DFT results

crystal & space group & method & result \\
\hline
monoclinic U$_2$CrTl$_3$S$_6$ & C2/m & r²SCAN+rVV10 & modulus of the Cr atomic spin moment with SO coupling 3.47 μB; modulus of the U atomic spin moment with SO coupling 2.05 μB; total spin moment M$_{spin}$ with spin–orbit coupling (SOC) 8.74 μB per formula unit \\
trigonal PaVP$_2$O$_8$ & P$\bar{3}$m1 & r²SCAN+U & modulus of the Pa atomic spin moment with SO coupling 0.88 μB; modulus of the V atomic spin moment with SO coupling 2.20 μB \\
Tl3La2CeSe6 & C2/m & r²SCAN+rVV10 & modulus of the Ce atomic spin moment with SO coupling 1.00 μB; total spin moment M$_{spin}$ with spin–orbit coupling (SOC) 0.99 μB per formula unit \\
monoclinic AuCeBr$_6$ & C2/m & r²SCAN+rVV10 & modulus of the Ce atomic spin moment with SO coupling 0.17 μB; modulus of the Au atomic spin moment with SO coupling 0.30 μB \\